DFT results

crystal & theory & specific interfacial energy [J m⁻²] \\
\hline
Ti on GaSb(001) & DFT-r2SCAN & -0.10 \\
ScIr contact on 6H-SiC (0001) & DFT-r2SCAN & 1.82 \\